DFT (PBE) predicts that B1 chromium monocarbide has a cell volume per atom of 8 Å3/atom.

PBE+D3(BJ) predicts that Hf3ZrS5Se3 (space group Cm) (+0.5% biaxial strain in the (100) plane) has a computed direct gap Eg,dir of 0.569 eV.

DFT-LDA gives ordered PbS0.6Te0.4 (space group I4/mmm) (+0.75% biaxial strain in the (110) plane) an E_strained − E_unstrained of 1.429 meV/atom and a mean in-plane stress σ∥ (positive = tensile) of 1.108 GPa.

DFT (PBEsol) predicts that CuS (cupric sulfide) (space group P42/mmc) (+3% uniaxial strain along [110], other dimensions held) has a N(E) within ~0.2 eV of EF of 0.385 states/eV per atom, an average Fermi velocity of 6.370 10⁵ m/s, an E_strained − E_unstrained of 3.658 meV/atom and a uniaxial stress σ (positive in tension) of 2.394 GPa.

PET-OMat-S (machine-learned potential) gives Hf3Si3N8 (space group R3) (remark: without LO-TO splitting) a highest optical phonon frequency at Γ of 899 cm⁻¹.

DFT (PBE) predicts that intermetallic TaWCo6 (space group P4/mmm) has a N(E) within ~0.2 eV of EF of 0.898 states/eV per atom.

DFT (r2SCAN) gives cubic perovskite strontium titanium oxide a computed direct gap Eg,dir of 2.649 eV. In the lab, it shows a smallest direct gap of 3.74 eV (photoelectrolysis quantum efficiency).

PBE+D3(BJ) gives TeI2 (tellurium(II) iodide) (space group P42/mnm) (at 1 GPa) a computed Eg of 0.3 eV.

DFT-LDA predicts that AlTaO4 (space group Pbcn) (-0.5% biaxial strain in the (001) plane) has a computed Eg of 3.2 eV.

DFT (PBE) predicts that intermetallic AgNiCu2Al4 (space group Pmmm) (+4.5% biaxial strain in the (001) plane, other dimensions held) has an average nearest-neighbour interatomic distance of 2.658 Å, a distance from silver to the closest atom in its first coordination shell of 2.783 Å and a d_max from Ag to its first coordination shell of 3.151 Å.

PET-OMat-S (machine-learned potential) predicts that ordered GaP0.5Sb0.5 (space group R-3m) has a lowest q = 0 optical phonon frequency ν_opt (minus sign if imaginary) of 57.68 cm⁻¹.

GW (G0W0 from LDA) predicts that indium aluminum phosphide (InAl2P3) (space group P3m1) has a computed Eg of 1.9 eV.

rev-vdW-DF2 gives SiMoN2Br4 (space group Amm2) a computed Eg of 1.5 eV.

PET-OMAD-S+D3(BJ) (machine-learned potential) gives ordered Ga0.75Al0.25As (space group P3m1) a Voigt–Reuss–Hill shear modulus of 36.13 GPa, a Young's modulus E in the Hill approximation of 92.01 GPa, an elastic stiffness constant C11 of 120.3 GPa, an elastic stiffness constant C12 of 50.20 GPa, an elastic stiffness constant C13 of 29.93 GPa and an elastic stiffness constant C33 of 148.4 GPa.

PBE+D3(BJ) predicts that MoReSe4 (space group P-6m2) (at 6 GPa) has a lattice parameter along the a axis of 3.179 Å, a c-axis length of 12.18 Å, a density of 9.322 g/cc, an average nearest-neighbour interatomic distance of 2.507 Å, a distance from rhenium to the closest atom in its first coordination shell of 2.513 Å and a d_max from Re to its first coordination shell of 2.513 Å.

DFT (PBE) predicts that ordered AlP0.5Sb0.5 (space group R3m) has a lattice parameter along the a axis of 4.142 Å, a c-axis length of 20.41 Å, a density of 3.396 g/cc, an average nearest-neighbour interatomic distance of 2.468 Å, a distance from phosphorus to the closest atom in its first coordination shell of 2.387 Å and a d_max from P to its first coordination shell of 2.488 Å.